Computed values

- BaPd5Si3 (space group Cmcm): r2SCAN meta-GGA shortest Pd–Si distance 2.35 Å, shortest Ba–Si distance 3.43 Å
- BaFeSi3 (space group I4mm): r2SCAN meta-GGA N_5d(E_F) of Ba in states/(eV·Ba atom) 0.28, N_3d(E_F) of Fe in states/(eV·Fe atom) 1.03, N_3p(E_F) of Si in states/(eV·Si atom) 0.32
- Rh2As (space group Fm-3m): r2SCAN meta-GGA elastic shear modulus 79.7 GPa, Young's modulus 212 GPa, Poisson coefficient 0.33, density 10.1 g/cc, bulk modulus 211 GPa, elastic anisotropy index Aᵁ 0.78
- Mg3CoRh2Sn3 (space group P-62m): r2SCAN meta-GGA elastic shear modulus 46.0 GPa, Young's modulus 120 GPa, Poisson coefficient 0.31, density 7.33 g/cc, bulk modulus 100 GPa, elastic anisotropy index Aᵁ 0.21